gaseous SnCl4(PH3), name: tetrachloro(phosphine)tin by ωB97X-D3(BJ) -> tin–chlorine distance (centre to ligand) 2.312 Å, Sn–P interatomic distance 2.766 Å, smallest Cl–Sn–Cl bond angle 99 °, ∠(Cl–Sn–Cl)_max 118 °, smallest angle between Sn–Cl and Sn–P bonds at the same Sn atom 81 °, widest angle at tin between Sn–Cl and Sn–P bonds 180 °
transition state of the gas-phase ligand exchange SnCl4 + SiH3N(CH3)2 → Sn(N(CH3)2)Cl3 + SiH3Cl, singlet PES by ωB97X-D3(BJ) -> bond-breaking Sn···Cl distance 2.60 Å, MBO(Sn–Cl) for the breaking bond 0.50, bond-breaking Si···N distance 2.02 Å, MBO(Si–N) for the breaking bond 0.61, forming Sn–N bond length 2.10 Å, MBO(Sn···N) for the bond being formed 0.64
gaseous SnCl(NH2)⁻, doublet, anion of: amidochlorotin by ωB97X-D3(BJ) -> Sn–Cl interatomic distance 2.547 Å, Sn–N interatomic distance 2.113 Å, angle Cl-Sn-N 96 °
gaseous SnCl3(NHMe)⁺, doublet, cation of: trichloro(methylamido)tin by ωB97X-D3(BJ) (remark: the ion is at best metastable) -> tin–chlorine distance (centre to ligand) 2.245 Å, Sn–N interatomic distance 2.158 Å, smallest Cl–Sn–Cl bond angle 116 °, ∠(Cl–Sn–Cl)_max 117 °, angle Cl-Sn-N 101 °